Computed values

Ta2IrCo5 (Amm2) was studied in rMS-RPBEl, where its ΔEf equals -0.29 eV per atom.